First-principles data

As₃P [P3̄m1, trigonal] by DFT (r2SCAN) (remark: doubtful: it includes the strain energy of another functional's geometry) → mixing energy relative to P and As in the P3̄m1 structure 21.09 meV per atom